First-principles data

The palladium interstitial (Pd_i) in zinc-blende Ge0.5Si0.5 (#216) was studied in DD-RSH-CAM (remark: a lower state may be missing; a further charge may be stable; this method missed its lab check), where its only thermodynamically stable charge state equals 0.00 e.

a lone Mo adatom on the In-alloyed Ru(0001) surface, with In in 25% of top-layer sites was studied in GGA-PBEsol (remark: the added element's arrangement is assumed), where its nearest Ru neighbor distance in the transition-state geometry of the most favorable hop equals 2.14 Å, its height above the topmost atom of the clean surface at the saddle point of the lowest-barrier hop equals 1.14 Å, its Bader charge at the transition state of the lowest-barrier hop equals 0.38 e and its magnitude of the adatom's Hirshfeld spin moment at the transition state of the lowest-barrier hop equals 0.00 μB.